First-principles data

| crystal | space group | method | remark | top zone-centre optical mode [cm^-1] |
|---|---|---|---|---|
| ordered MgSe$_{0.6}$Te$_{0.4}$ | R3m, No. 160 | MACE-MPA-0 (machine-learned potential) | without LO-TO splitting | 293 |
| CdZn$_2$Se$_3$ | Imm2, No. 44 | r2SCAN meta-GGA | without LO-TO splitting | 216 |